crystal; case; functional; remark; ¹⁷O quadrupolar coupling constant C_Q [MHz]
amorphous InGaZnO4 generated with a cooling rate of 3 K/ps; "O atom (bonded to 1 In and 2 Ga; 3.58 Å from the defect) at an O vacancy (charge 0; the missing O was bonded to 1 In and 2 Ga; nearest metals Ga at 1.7 Å, In at 1.9 Å, Ga at 2.4 Å, In at 3.3 Å and Ga at 3.4 Å)"; LAK on r2SCAN geometries; "such values missed their lab check; a learned potential made the glass"; 4.08